| crystal | space group | case | method | remark | result | experiment |
|---|---|---|---|---|---|---|
| (10-10)-oriented Zr3Sc2N4 surface | P-3m1, no. 164 | 5.6 Å film | PBEsol | - | surface energy 2.70 J/m2 | - |
| TaPt3TeSe7 | Pm, no. 6 | freestanding sheet, 2 layers | vdW-DF3-opt2 | - | calculated band gap 0.00 eV | - |
| NbTaLi2O6 | Pmm2, no. 25 | phosphorus incorporated on the oxygen sublattice (PO) (next to 1 Nb), 1 in 18 | PBEsol | - | lattice constant a 3.835 Å; lattice constant b 7.768 Å; lattice constant c 4.303 Å; mean distance from the doped site to its nearest neighbour 2.361 Å; change in volume per atom 3.730 % | - |
| (100)-oriented PtHf2Si2 surface | P4/mbm, no. 127 | 9.5 Å film | HSE06 | - | density of states within about 0.2 eV of the Fermi level 0.286 states/eV per atom | - |
| ramsdellite TiO2 | Pnma | (100) surface, 18.8 Å film | MS2 | - | ionization energy 8.11 eV | TiO2 (phase not stated): ionisation energy = 7.3 eV |
| Mo3WS2Te6 | Pm, no. 6 | niobium incorporated on the molybdenum sublattice (NbMo) (site 3 of 3), 1 in 6 | r2SCAN+D3(BJ) | - | substitution energy -0.98 eV | - |
| Ga3BP4 | Amm2, no. 38 | - | PBEsol | - | volume 18.8 Å³/atom | - |
| BaSrBiSbO6 | R3 | Pb substituting for Bi, 1 in 4 | AM05 | - | calculated widest gap near the Fermi level 1.368 eV; calculated gap between filled and empty levels 0.000 eV | - |
| (100)-oriented Pb6S5Te surface | C2/m, no. 12 | 10.4 Å film | PBEsol | - | electron affinity 3.42 eV | - |
| BiInS | C2/m, no. 12 | freestanding sheet, 5 layers | r2SCAN+D3(BJ) | - | mean electron mass 0.16 m_e | - |
| Pt5S2Se3Te5 | P3m1 | P substituting for Te (site 4 of 5), 1 in 15 | r2SCAN+D3(BJ) | - | lattice constant a 3.855 Å; lattice constant c 25.23 Å; mean distance from the doped site to its 3 nearest neighbours 2.392 Å; change in volume per atom -0.991 % | - |
| GaAl2PSb2 | P1 | Se substituting for Sb (site 2 of 4), 1 in 8 | PBEsol+D3 | - | calculated widest gap near the Fermi level 0.504 eV; calculated gap between filled and empty levels 0.000 eV | - |
| Cs2AuMnBr6 | I4/mmm | - | r2SCAN+rVV10 | - | largest spin moment on one atom 3.987 μB | - |
| Cu6PdAg9 | R3m, no. 160 | middle pair | SG4 | doubtful | density of states within about 0.4 eV of the Fermi level 0.270 states/eV per atom | - |
| (001)-oriented indium dibromide surface | Pnna, no. 52 | 10.3 Å film | MS1 | - | electron affinity 3.60 eV | - |
| Ru6GeSi5 | Pmmm, no. 47 | silver incorporated on the ruthenium sublattice (AgRu) (14-fold site), 1 in 12 | HSE06 | - | substitution energy 4.41 eV | - |